Computed values

We ran DFT (r2SCAN) on Sr$_2$Cu$_4$Sn$_3$Ge (P$\bar{4}$m2) and found that its interband part of Im ε(ω) at a photon energy of 3 eV is 9.0 and its interband part of Im ε(ω) at a photon energy of 5 eV is 6.4.

When Fe3Ge (Pm-3n) is calculated with DFT (r2SCAN), the interband part of Im ε(ω) at a photon energy of 0.5 eV is 52, the interband part of Im ε(ω) at a photon energy of 0.75 eV is 35, the interband part of Im ε(ω) at a photon energy of 1 eV is 27, the interband part of Im ε(ω) at a photon energy of 1.25 eV is 26, the interband part of Im ε(ω) at a photon energy of 1.5 eV is 31 and the interband part of Im ε(ω) at a photon energy of 2 eV is 29.

We ran DFT (r2SCAN) on ZnIn$_{14}$Sn (P4/mmm) and found that its interband part of Im ε(ω) at a photon energy of 0.5 eV is 105, its interband part of Im ε(ω) at a photon energy of 0.75 eV is 48, its interband part of Im ε(ω) at a photon energy of 1 eV is 35, its interband part of Im ε(ω) at a photon energy of 1.25 eV is 35, its interband part of Im ε(ω) at a photon energy of 1.5 eV is 35 and its interband part of Im ε(ω) at a photon energy of 2 eV is 14.

We ran DFT (r2SCAN) on Sr$_2$Ir$_4$GeSb$_3$ (P$\bar{4}$m2) and found that its interband part of Im ε(ω) at a photon energy of 3 eV is 7.1 and its interband part of Im ε(ω) at a photon energy of 5 eV is 6.5.

We ran DFT (r2SCAN) on MgHfIn$_2$ (P4/mmm) and found that its interband part of Im ε(ω) at a photon energy of 3 eV is 23 and its interband part of Im ε(ω) at a photon energy of 5 eV is 6.1.

We ran DFT (r2SCAN) on Sr$_2$Rh$_3$Zn (R$\bar{3}$m) and found that its interband part of Im ε(ω) at a photon energy of 3 eV is 11 and its interband part of Im ε(ω) at a photon energy of 5 eV is 6.5.

We ran DFT (r2SCAN) on HfVZn4 (F-43m) and found that its interband part of Im ε(ω) at a photon energy of 3 eV is 18 and its interband part of Im ε(ω) at a photon energy of 5 eV is 7.3.

When Ba$_3$Mg$_2$In$_7$ (R$\bar{3}$m) is calculated with DFT (r2SCAN), the interband part of Im ε(ω) at a photon energy of 0.5 eV is 71, the interband part of Im ε(ω) at a photon energy of 0.75 eV is 56, the interband part of Im ε(ω) at a photon energy of 1 eV is 42, the interband part of Im ε(ω) at a photon energy of 1.25 eV is 36, the interband part of Im ε(ω) at a photon energy of 1.5 eV is 30 and the interband part of Im ε(ω) at a photon energy of 2 eV is 19.

We ran DFT (r2SCAN) on Sr$_2$Pd$_3$P$_3$ (Immm) and found that its interband part of Im ε(ω) at a photon energy of 3 eV is 8.4 and its interband part of Im ε(ω) at a photon energy of 5 eV is 6.2.

We ran DFT (r2SCAN) on AgNi2Te3 (P-3m1) and found that its interband part of Im ε(ω) at a photon energy of 0.5 eV is 26, its interband part of Im ε(ω) at a photon energy of 0.75 eV is 30, its interband part of Im ε(ω) at a photon energy of 1 eV is 32, its interband part of Im ε(ω) at a photon energy of 1.25 eV is 30, its interband part of Im ε(ω) at a photon energy of 1.5 eV is 31 and its interband part of Im ε(ω) at a photon energy of 2 eV is 22.

When SrMgPt2Zn2 (P-3m1) is calculated with DFT (r2SCAN), the interband part of Im ε(ω) at a photon energy of 3 eV is 12 and the interband part of Im ε(ω) at a photon energy of 5 eV is 3.8.

We ran DFT (r2SCAN) on Ni2CuB2 (P4/mbm, tetragonal) and found that its interband part of Im ε(ω) at a photon energy of 3 eV is 9.2 and its interband part of Im ε(ω) at a photon energy of 5 eV is 6.4.